We ran revPBE+SOC on an ultrathin sheet of molybdenum disulfide (MoS2) and found that its lowest zone-centre optic mode frequency (negative when imaginary) is 272.8 1/cm.
We ran WC on an ultrathin sheet of tungsten disulfide (WS2) (biaxially strained in plane by +2%) and found that its lowest zone-centre optic mode frequency (negative when imaginary) is 288.0 1/cm.
When In2SeS (P3m1) is calculated with PBE+D3(BJ), the lowest zone-centre optic mode frequency (negative when imaginary) is 23.06 1/cm.
When SnGeSi6 (R3m) is calculated with PBEsol, the lowest zone-centre optic mode frequency (negative when imaginary) is 80.55 1/cm.
When ScInSn (F-43m) is calculated with PBEsol, the lowest zone-centre optic mode frequency (negative when imaginary) is 109.8 1/cm.
We ran SevenNet-0 (machine-learned potential) on LuYSc2O6 (P4/mmm) and found that its lowest zone-centre optic mode frequency (negative when imaginary) is -340.6 1/cm.
We ran PET-OMat-S (machine-learned potential) on Li2CdPd (Fm-3m) and found that its lowest zone-centre optic mode frequency (negative when imaginary) is 86.18 1/cm.
When gallium arsenide (GaAs) (shear strain of +4.5% between the [110] and [001] directions) is calculated with PBE, the lowest zone-centre optic mode frequency (negative when imaginary) is 244.8 1/cm.
We ran PET-MAD-S 1.6+D3(BJ) (machine-learned potential) on TiZrS4 (P3m1) (-0.75% uniaxial strain along [11-20]) and found that its lowest zone-centre optic mode frequency (negative when imaginary) is 22.23 1/cm.
When Ta2WMoP4 (P3m1) is calculated with SevenNet-l3i5 (machine-learned potential), the lowest zone-centre optic mode frequency (negative when imaginary) is 82.71 1/cm.
We ran PBE on cubic potassium hexachlorostannate and found that its lowest zone-centre optic mode frequency (negative when imaginary) is -41.89 1/cm.
We ran PBEsol on t-tellurium (+2.4% [1-100] uniaxial strain) and found that its lowest zone-centre optic mode frequency (negative when imaginary) is 79.50 1/cm.